{"compound": "orthorhombic Ba2SiO4", "space_group": "Pnma", "method": "r2SCAN meta-GGA", "specific heat capacity at constant volume cV (T = 298 K) [J/g·K]": 0.364}
{"compound": "Y3ScO6", "space_group": "Ia-3", "method": "r2SCAN meta-GGA", "specific heat capacity at constant volume cV (T = 298 K) [J/g·K]": 0.487}
{"compound": "Ag₅CuF₈", "space_group": "I4̄, no. 82", "method": "r2SCAN meta-GGA", "specific heat capacity at constant volume cV (T = 298 K) [J/g·K]": 0.426}
{"compound": "K2Zn2Si8O19", "space_group": "C2", "method": "r2SCAN meta-GGA", "specific heat capacity at constant volume cV (T = 298 K) [J/g·K]": 0.680}
{"compound": "orthorhombic yttrium fluoride", "method": "r2SCAN meta-GGA", "specific heat capacity at constant volume cV (T = 298 K) [J/g·K]": 0.584}
{"compound": "MgZrN₂", "space_group": "Pnma, no. 62", "method": "r2SCAN meta-GGA", "specific heat capacity at constant volume cV (T = 298 K) [J/g·K]": 0.516}
{"compound": "CuAu-I-type Ga₂SbAs", "method": "r²SCAN+rVV10", "specific heat capacity at constant volume cV (T = 298 K) [J/g·K]": 0.279}
{"compound": "AgScSi₂O₆", "space_group": "C2/c, no. 15", "method": "r2SCAN meta-GGA", "specific heat capacity at constant volume cV (T = 298 K) [J/g·K]": 0.557}
{"compound": "Rb2KTl3Cl6", "space_group": "C2/m", "method": "r²SCAN+rVV10", "specific heat capacity at constant volume cV (T = 298 K) [J/g·K]": 0.284}
{"compound": "Sr3Fe3NbSi2O14", "space_group": "P321", "method": "r²SCAN+U", "specific heat capacity at constant volume cV (T = 298 K) [J/g·K]": 0.526}
{"compound": "Sr₂ZnAs₂", "space_group": "Cmc2₁, no. 36", "method": "r²SCAN+rVV10", "specific heat capacity at constant volume cV (T = 298 K) [J/g·K]": 0.308}
{"compound": "LiHoO₂", "space_group": "P2₁/c, no. 14", "method": "r2SCAN meta-GGA", "specific heat capacity at constant volume cV (T = 298 K) [J/g·K]": 0.385}
{"compound": "KPrSiS₄", "space_group": "P2₁, no. 4", "method": "r²SCAN+rVV10", "specific heat capacity at constant volume cV (T = 298 K) [J/g·K]": 0.458}
{"compound": "half-Heusler VRuSb", "method": "r2SCAN meta-GGA", "specific heat capacity at constant volume cV (T = 298 K) [J/g·K]": 0.253}
{"compound": "Y₂Ag₂SeS₃", "space_group": "Cm, no. 8", "method": "r2SCAN meta-GGA", "specific heat capacity at constant volume cV (T = 298 K) [J/g·K]": 0.332}
{"compound": "Cs2Sn3Sb2S10", "space_group": "P21/c", "method": "r²SCAN+rVV10", "specific heat capacity at constant volume cV (T = 298 K) [J/g·K]": 0.330}
{"compound": "KSrBiCl₆", "space_group": "P3̄1c, no. 163", "method": "r²SCAN+rVV10", "specific heat capacity at constant volume cV (T = 298 K) [J/g·K]": 0.394}
{"compound": "GaAl₂P₃", "space_group": "Cc, no. 9", "method": "r2SCAN meta-GGA", "specific heat capacity at constant volume cV (T = 298 K) [J/g·K]": 0.577}
{"compound": "NaTbSe2", "space_group": "R-3m", "method": "r²SCAN+rVV10", "specific heat capacity at constant volume cV (T = 298 K) [J/g·K]": 0.283}
{"compound": "GaSb₃(PO₄)₆", "space_group": "R3, no. 146", "method": "r2SCAN meta-GGA", "specific heat capacity at constant volume cV (T = 298 K) [J/g·K]": 0.535}
{"compound": "NbP2S8", "space_group": "P-4n2", "method": "r2SCAN meta-GGA", "specific heat capacity at constant volume cV (T = 298 K) [J/g·K]": 0.557}
{"compound": "La₄Cu₄O₄Se₃S", "space_group": "P4mm, no. 99", "method": "r2SCAN meta-GGA", "specific heat capacity at constant volume cV (T = 298 K) [J/g·K]": 0.319}
{"compound": "Sr₂Cu₂S₃", "space_group": "C2/m, no. 12", "method": "r2SCAN meta-GGA", "specific heat capacity at constant volume cV (T = 298 K) [J/g·K]": 0.411}
{"compound": "perovskite rubidium calcium hydride", "method": "r2SCAN meta-GGA", "specific heat capacity at constant volume cV (T = 298 K) [J/g·K]": 0.645}